First-principles data

The (110) surface of V2AgO6 [P-1] (9.9 Å film) was studied in DFT-r2SCAN (remark: doubtful: it includes the strain energy of another functional's geometry), where its surface energy σ equals 0.47 J m⁻².
Within DFT-HSE06, the (001) surface of Ni5GeAs2 [Immm] (5.6 Å film) (remark: doubtful: it includes the strain energy of another functional's geometry) is found to have a surface energy σ of 1.36 J m⁻².
The (111) surface of YGa3 [Pm-3m] (12.2 Å film) was studied in DFT-PBEsol, where its surface energy σ equals 1.05 J m⁻².
Within EAM (force field), a (110) slab of Au2CuTa [P4mm] (6.1 Å thick film) is found to have a surface energy σ of 1.39 J m⁻².
Within HSE12, a (100) slab of Ag3PSe4 [Pmn21] (3.9 Å thick film) (remark: doubtful: it includes the strain energy of another functional's geometry) is found to have a surface energy σ of 0.38 J m⁻².
Within DFT-PBEsol, a (010) slab of C5Nb2Ta3 [Immm] (6.7 Å thick film) is found to have a surface energy σ of 1.79 J m⁻².
A (100) slab of AlIn4P3Sb2 [I-4m2] (6.4 Å thick film) was studied in AM05 (remark: doubtful: it includes the strain energy of another functional's geometry), where its surface energy σ equals 0.60 J m⁻².
A (010) slab of Cd2MgO3 [Cc] (5.2 Å thick film) was studied in DFT-PBEsol, where its surface energy σ equals 1.07 J m⁻².